PBEsol run on Au3MoTe3 (space group Pm) finished: shear modulus = 19 GPa, Young's modulus = 52 GPa
PBEsol run on ZnZr4N6 (space group C2/m) finished: shear modulus = 99 GPa, Young's modulus = 250 GPa
r2SCAN run on SrIn (space group Fdd2, no. 43) finished: shear modulus = 20 GPa, Young's modulus = 49 GPa
r2SCAN+rVV10 run on BaPdP₂O₇ (space group Pnma, no. 62) finished: shear modulus = 31 GPa, Young's modulus = 82 GPa
r2SCAN run on Li2BaTb3ScTe6 (space group R3m) finished: shear modulus = 23 GPa, Young's modulus = 59 GPa
r2SCAN+rVV10 run on GaSn₂Bi (space group I-42d, no. 122) finished: shear modulus = 21 GPa, Young's modulus = 55 GPa
r2SCAN run on LiNbO₂ (space group P6₃/mmc, no. 194) finished: shear modulus = 111 GPa, Young's modulus = 272 GPa
r2SCAN+rVV10 run on RbLaIn₄I₈ (space group P1, no. 1) finished: shear modulus = 4 GPa, Young's modulus = 12 GPa
r2SCAN+rVV10 run on CdGa₄As₂Se₄ (space group C222, no. 21) finished: shear modulus = 27 GPa, Young's modulus = 68 GPa
r2SCAN+U run on Ni₄TaNb₃Sb₄O₂₄ (space group P2, no. 3) finished: shear modulus = 92 GPa, Young's modulus = 240 GPa
r2SCAN run on Zn2PtO3 (space group P-4m2) finished: shear modulus = 38 GPa, Young's modulus = 107 GPa
r2SCAN+U run on Ca2FeOsO6 (space group Pca21) finished: shear modulus = 82 GPa, Young's modulus = 212 GPa